RbPt2Te3 (R-3m) by r²SCAN+rVV10 → bulk over shear modulus 1.85, longitudinal sound speed 2.53 km/s, transverse sound speed 1.42 km/s, mean sound speed 1.58 km/s, Debye temperature 150 K, minimum lattice thermal conductivity 0.31 W/(m K)
WTl$_2$F$_6$ (P2$_1$/c) by r²SCAN+U → other spins edge below the valence band top 2.09 eV, other spins edge above the conduction band bottom 0.72 eV